Os3Ru3W2 (No. 6) / r²SCAN / Fermi-level density of states g(E_F) in the presence of SOC: 0.92 per eV per atom / atomisation energy per atom including spin-orbit effects: 7.17 eV atom⁻¹
Sn2ZnMgSr (No. 129) / r²SCAN / Fermi-level density of states g(E_F) in the presence of SOC: 0.25 per eV per atom
SnRh3 (No. 139) / r²SCAN / Fermi-level density of states g(E_F) in the presence of SOC: 0.91 per eV per atom
TlZnCe (No. 194) / r²SCAN / Fermi-level density of states g(E_F) in the presence of SOC: 0.35 per eV per atom
ZrY3Sb4 (No. 13) / r2SCAN+rVV10 / Fermi-level density of states g(E_F) in the presence of SOC: 0.31 per eV per atom
FePt3 (C2/m) / r²SCAN / Fermi-level density of states g(E_F) in the presence of SOC: 0.81 per eV per atom / atomisation energy per atom including spin-orbit effects: 5.21 eV atom⁻¹
Cu2BiSe3 (No. 12) / r2SCAN+rVV10 / Fermi-level density of states g(E_F) in the presence of SOC: 0.64 per eV per atom
ZrY5Sb6 (No. 12) / r2SCAN+rVV10 / Fermi-level density of states g(E_F) in the presence of SOC: 0.23 per eV per atom